shorted capacitor of wurtzite Al0.67Sc0.33N (0001) on Pt(111) and under Ti(0001), 8 cation planes thick, ordered alloy with zigzag chains of the rarer cation, fcc Pt and hcp Ti strained to fit the film, single domain
functional: PBEsol on r2SCAN+rVV10 geometries
remark: not checked against measurements; an electrode reconstructed; an interface reacted; such voltages were far off in lab checks, mostly with the wrong sign
built-in bias from the top-minus-bottom electron barrier difference at zero electric displacement: -0.82 V

Al3Ru2 (No. 139), freestanding 1.43-nm-thick (001)-oriented thin film, [110] transport at 300 K, 10 atomic layers, two Al-terminated surfaces with an as-cut outer Al–Ru interlayer distance of 1.26 Å
functional: RPBE on rescaled r2SCAN geometries
remark: not checked against measurements
width-normalized ballistic conductance: 8.85 G₀/nm
Sharvin conductance per unit area: 0.474 ×10¹⁵ S/m²
per-area ballistic conductance ratio (G/A)/(G/A)_bulk: 0.946
σ/σ_bulk (same constant τ): 1.11

4H-CSi, Mg_Si–Ge_Si center, hk configuration on Si sites, total magnetic moment 2 μ_B for q = 0 and 1 μ_B for q = -1
functional: hybrid DFT (HSE06)
remark: the pair isn't bound at some charges; such energies were too low in their lab check
vertical optical emission energy, conduction band to defect, charge 0 before capture: 2.14 eV
vertical defect-to-conduction-band transition energy, initial charge -1: 2.75 eV
E_em for hole capture at q = -1 (vertical, if radiative): 0.39 eV
vertical excitation energy from the VBM to the defect level, initial charge state 0: 1.00 eV

cubic zinc-blende AlN with 8.33% of the cations substituted by Be and 8.33% by Hf, fully relaxed Al40Be4Hf4N48 supercell, one special quasi-random structure
functional: r2SCAN+rVV10
mean Bader net atomic charge on aluminum: 2.49 e
mean Bader net atomic charge on hafnium: 2.29 e
mean Bader net atomic charge on beryllium: 1.73 e
mean Bader net atomic charge on nitrogen: -2.41 e

m-HfO2, Y_Hf–Al_Hf center, charge -1, spin 1/2, about C1 symmetry, nucleus: O with 3 Hf at 2.04 to 2.13 Å, 4.9 Å from the atom with the most spin
functional: r2SCAN on HSE06 geometries
remark: this charge is never the stable one
N↑ − N↓ in the atom's Voronoi cell: 0.018 electrons

amorphous InGaZnO4 with a surface OH density of 6.9 nm⁻², band of the O-H stretch of OH bonded to Ga and In (one mode per cell) at the reacting site before the step O-H* + O-HfCl3* → (O)2HfCl2* + HCl (earlier: HfCl4 binds at O-H and loses Cl as HCl), cell area 1.2 nm²
functional: r2SCAN+rVV10
remark: one small patch, and a learned potential made the glass
d_avg of the bonds involved in the stretching mode: 0.964 Å
k_∥ (Cartesian, interatomic, along the bond): 49.1 eV/Å²

Si-H bond oxidation of an edge SiH-H on an H-terminated ten-silicon cage cluster representing Si(100), by aqueous H2O2 with NH3, 3 additional explicit water molecules, 1 M preassociated etchant, stepwise oxidation
functional: LC-ωPBE-D3(BJ)/SMD//B3LYP-D4
remark: this method missed its lab check; the change with temperature is unreliable
log₁₀(k_TST/s⁻¹) per bond (80 °C, [preassociated etchant] = 1 M): -8.2

gaseous YCl3(PMe3), name: trichloro(trimethylphosphine)yttrium
functional: binary-encounter-Bethe (BEB) theory on Hartree-Fock orbitals with an ωB97M-V threshold
remark: not checked against measurements
Maxwell-averaged electron ionisation rate coefficient ⟨σv⟩ at T_e = 2 eV: 4.6e-16 m³/s
Maxwell-averaged electron ionisation rate coefficient ⟨σv⟩ at T_e = 3 eV: 4.4e-15 m³/s
Maxwell-averaged electron ionisation rate coefficient ⟨σv⟩ at T_e = 5 eV: 3.2e-14 m³/s
Maxwell-averaged electron ionisation rate coefficient ⟨σv⟩ at T_e = 10 eV: 1.7e-13 m³/s